DFT results

r2SCAN run on orthorhombic Sc8Ru2Ga intermetallic (No. 44) finished: unscreened plasma energy of free electrons = 1.67 eV, least unscreened plasma energy over polarisations = 1.09 eV, lowest plasmon = 12.99 eV, sunlight absorbed by an opaque piece = 47 %, daylight through a 10 nm film = 22 %, width of hyperbolic range = 0.00 eV
r2SCAN run on tetragonal Y2Pd4CuGa3 intermetallic (No. 115) finished: unscreened plasma energy of free electrons = 4.51 eV, least unscreened plasma energy over polarisations = 3.77 eV, lowest plasmon = 12.95 eV, plasmonic quality −ε1/ε2 at 633 nm = 0.95, sunlight absorbed by an opaque piece = 34 %, daylight through a 10 nm film = 42 %
r2SCAN run on monoclinic calcium nickel silicide (CaNi2Si3) (No. 12) finished: unscreened plasma energy of free electrons = 3.89 eV, least unscreened plasma energy over polarisations = 2.12 eV, lowest plasmon = 17.27 eV, sunlight absorbed by an opaque piece = 43 %, daylight through a 10 nm film = 27 %, width of hyperbolic range = 0.00 eV
r2SCAN run on orthorhombic palladium bismuth antimonide (Pd3Bi2Sb) (No. 63) finished: unscreened plasma energy of free electrons = 5.86 eV, least unscreened plasma energy over polarisations = 5.79 eV, lowest plasmon = 13.86 eV, plasmonic quality −ε1/ε2 at 633 nm = 1.2, sunlight absorbed by an opaque piece = 26 %, daylight through a 10 nm film = 30 %
r2SCAN run on cubic MgAg7 intermetallic (No. 225) finished: unscreened plasma energy of free electrons = 8.55 eV, lowest plasmon = 7.12 eV, plasmonic quality −ε1/ε2 at 633 nm = 8.3, sunlight absorbed by an opaque piece = 9 %, daylight through a 10 nm film = 57 %, mean interband ε2 from 800 to 2500 nm = 5.1
r2SCAN run on tetragonal Hf4NiPt intermetallic (No. 97) finished: unscreened plasma energy of free electrons = 2.21 eV, least unscreened plasma energy over polarisations = 1.91 eV, lowest plasmon = 16.11 eV, plasmonic quality −ε1/ε2 at 633 nm = 0.28, sunlight absorbed by an opaque piece = 36 %, daylight through a 10 nm film = 23 %
r2SCAN run on cubic MnNiRhZn intermetallic (No. 216) finished: unscreened plasma energy of free electrons = 4.54 eV, lowest plasmon = 14.41 eV, plasmonic quality −ε1/ε2 at 633 nm = 0.22, sunlight absorbed by an opaque piece = 42 %, daylight through a 10 nm film = 27 %, mean interband ε2 from 800 to 2500 nm = 32
r2SCAN run on cubic ScRuGa3 intermetallic (No. 221) finished: unscreened plasma energy of free electrons = 3.62 eV, lowest plasmon = 16.74 eV, sunlight absorbed by an opaque piece = 46 %, daylight through a 10 nm film = 20 %, mean interband ε2 from 800 to 2500 nm = 23
r2SCAN run on rhombohedral HfAg2Zn9 intermetallic (No. 166) finished: unscreened plasma energy of free electrons = 3.62 eV, least unscreened plasma energy over polarisations = 3.36 eV, lowest plasmon = 12.34 eV, sunlight absorbed by an opaque piece = 39 %, daylight through a 10 nm film = 16 %, width of hyperbolic range = 0.00 eV
r2SCAN run on NbVIr6 (P-6m2) finished: unscreened plasma energy of free electrons = 4.96 eV, least unscreened plasma energy over polarisations = 4.58 eV, sunlight absorbed by an opaque piece = 38 %, daylight through a 10 nm film = 9 %, width of hyperbolic range = 0.00 eV, mean interband ε2 from 800 to 2500 nm = 33
r2SCAN run on La2Ni4PdP3 (P-4m2) finished: unscreened plasma energy of free electrons = 3.16 eV, least unscreened plasma energy over polarisations = 1.85 eV, lowest plasmon = 15.09 eV, sunlight absorbed by an opaque piece = 49 %, daylight through a 10 nm film = 30 %, width of hyperbolic range = 0.00 eV
r2SCAN run on hexagonal Y3Mg3Pt2Al intermetallic (No. 189) finished: unscreened plasma energy of free electrons = 3.84 eV, least unscreened plasma energy over polarisations = 2.66 eV, lowest plasmon = 12.74 eV, plasmonic quality −ε1/ε2 at 633 nm = 0.39, sunlight absorbed by an opaque piece = 36 %, daylight through a 10 nm film = 26 %
r2SCAN run on rhombohedral Ca3Pd2 intermetallic (No. 148) finished: unscreened plasma energy of free electrons = 2.69 eV, least unscreened plasma energy over polarisations = 2.48 eV, lowest plasmon = 9.64 eV, plasmonic quality −ε1/ε2 at 633 nm = 0.79, sunlight absorbed by an opaque piece = 40 %, daylight through a 10 nm film = 46 %
r2SCAN run on orthorhombic PdPt3Zn7 intermetallic (No. 63) finished: unscreened plasma energy of free electrons = 5.03 eV, least unscreened plasma energy over polarisations = 4.73 eV, lowest plasmon = 12.19 eV, plasmonic quality −ε1/ε2 at 633 nm = 0.60, sunlight absorbed by an opaque piece = 34 %, daylight through a 10 nm film = 36 %
r2SCAN run on monoclinic Hf4In5Ga2 intermetallic (No. 10) finished: unscreened plasma energy of free electrons = 2.65 eV, least unscreened plasma energy over polarisations = 1.74 eV, lowest plasmon = 14.41 eV, sunlight absorbed by an opaque piece = 43 %, daylight through a 10 nm film = 18 %, width of hyperbolic range = 0.00 eV
r2SCAN run on orthorhombic BaIn intermetallic (No. 51) finished: unscreened plasma energy of free electrons = 3.37 eV, least unscreened plasma energy over polarisations = 1.98 eV, lowest plasmon = 9.52 eV, sunlight absorbed by an opaque piece = 45 %, daylight through a 10 nm film = 23 %, width of hyperbolic range = 0.06 eV
r2SCAN run on cubic BaRhGa intermetallic (No. 198) finished: unscreened plasma energy of free electrons = 1.96 eV, lowest plasmon = 10.86 eV, sunlight absorbed by an opaque piece = 47 %, daylight through a 10 nm film = 28 %, mean interband ε2 from 800 to 2500 nm = 28
r2SCAN run on orthorhombic Hf2NiPt intermetallic (No. 38) finished: unscreened plasma energy of free electrons = 3.89 eV, least unscreened plasma energy over polarisations = 3.52 eV, lowest plasmon = 14.92 eV, plasmonic quality −ε1/ε2 at 633 nm = 0.13, sunlight absorbed by an opaque piece = 42 %, daylight through a 10 nm film = 27 %
r2SCAN run on Y2NbPt4Ge3 (P-4m2) finished: unscreened plasma energy of free electrons = 2.31 eV, least unscreened plasma energy over polarisations = 1.91 eV, lowest plasmon = 15.74 eV, sunlight absorbed by an opaque piece = 52 %, daylight through a 10 nm film = 26 %, width of hyperbolic range = 0.00 eV
r2SCAN run on cubic calcium palladium germanide (Ca5Pd6Ge6) (No. 229) finished: unscreened plasma energy of free electrons = 3.90 eV, lowest plasmon = 13.98 eV, sunlight absorbed by an opaque piece = 51 %, daylight through a 10 nm film = 26 %, mean interband ε2 from 800 to 2500 nm = 19
r2SCAN+rVV10 run on hexagonal Ni2SbTe2 (No. 194) finished: unscreened plasma energy of free electrons = 3.65 eV, least unscreened plasma energy over polarisations = 2.62 eV, lowest plasmon = 18.20 eV, plasmonic quality −ε1/ε2 at 633 nm = 0.07, sunlight absorbed by an opaque piece = 41 %, daylight through a 10 nm film = 21 %
r2SCAN run on Ca2Pd3CuAs4 (P-4m2) finished: unscreened plasma energy of free electrons = 4.09 eV, least unscreened plasma energy over polarisations = 3.24 eV, lowest plasmon = 15.02 eV, plasmonic quality −ε1/ε2 at 633 nm = 0.89, sunlight absorbed by an opaque piece = 40 %, daylight through a 10 nm film = 56 %
r2SCAN run on cubic CaLaAgGa intermetallic (No. 216) finished: unscreened plasma energy of free electrons = 4.16 eV, lowest plasmon = 11.07 eV, plasmonic quality −ε1/ε2 at 633 nm = 0.00, sunlight absorbed by an opaque piece = 43 %, daylight through a 10 nm film = 22 %, mean interband ε2 from 800 to 2500 nm = 22
r2SCAN run on rhombohedral LaRuPd2Al4 intermetallic (No. 166) finished: unscreened plasma energy of free electrons = 4.03 eV, least unscreened plasma energy over polarisations = 2.37 eV, lowest plasmon = 15.45 eV, sunlight absorbed by an opaque piece = 46 %, daylight through a 10 nm film = 29 %, width of hyperbolic range = 0.00 eV
r2SCAN run on cubic HfRuRhGa intermetallic (No. 216) finished: unscreened plasma energy of free electrons = 1.81 eV, lowest plasmon = 14.86 eV, sunlight absorbed by an opaque piece = 49 %, daylight through a 10 nm film = 24 %, mean interband ε2 from 800 to 2500 nm = 28
r2SCAN run on tetragonal Sc2Mg3Ag2Au intermetallic (No. 115) finished: unscreened plasma energy of free electrons = 4.57 eV, least unscreened plasma energy over polarisations = 4.09 eV, lowest plasmon = 11.42 eV, plasmonic quality −ε1/ε2 at 633 nm = 0.34, sunlight absorbed by an opaque piece = 37 %, daylight through a 10 nm film = 38 %
r2SCAN run on tetragonal La3Sn intermetallic (No. 139) finished: unscreened plasma energy of free electrons = 3.77 eV, least unscreened plasma energy over polarisations = 3.37 eV, lowest plasmon = 9.97 eV, plasmonic quality −ε1/ε2 at 633 nm = 0.34, sunlight absorbed by an opaque piece = 36 %, daylight through a 10 nm film = 24 %
r2SCAN run on orthorhombic tantalum molybdenum silicide (Ta2MoSi6) (No. 21) finished: unscreened plasma energy of free electrons = 2.77 eV, least unscreened plasma energy over polarisations = 2.09 eV, lowest plasmon = 21.24 eV, sunlight absorbed by an opaque piece = 51 %, daylight through a 10 nm film = 18 %, width of hyperbolic range = 0.00 eV
r2SCAN run on hexagonal LaScNi4Ga2 intermetallic (No. 187) finished: unscreened plasma energy of free electrons = 4.31 eV, least unscreened plasma energy over polarisations = 2.75 eV, lowest plasmon = 13.43 eV, sunlight absorbed by an opaque piece = 40 %, daylight through a 10 nm film = 28 %, width of hyperbolic range = 0.00 eV
r2SCAN run on monoclinic Yb2Pd6In13 intermetallic (No. 12) finished: unscreened plasma energy of free electrons = 3.93 eV, least unscreened plasma energy over polarisations = 2.51 eV, lowest plasmon = 12.10 eV, plasmonic quality −ε1/ε2 at 633 nm = 0.46, sunlight absorbed by an opaque piece = 32 %, daylight through a 10 nm film = 20 %
r2SCAN run on orthorhombic Sc2Rh3Ir3 intermetallic (No. 47) finished: unscreened plasma energy of free electrons = 5.44 eV, least unscreened plasma energy over polarisations = 5.15 eV, lowest plasmon = 11.96 eV, plasmonic quality −ε1/ε2 at 633 nm = 0.76, sunlight absorbed by an opaque piece = 29 %, daylight through a 10 nm film = 19 %
r2SCAN run on orthorhombic yttrium silver silicide (Y2Ag3Si) (No. 69) finished: unscreened plasma energy of free electrons = 3.30 eV, least unscreened plasma energy over polarisations = 2.64 eV, lowest plasmon = 12.18 eV, plasmonic quality −ε1/ε2 at 633 nm = 0.61, sunlight absorbed by an opaque piece = 40 %, daylight through a 10 nm film = 40 %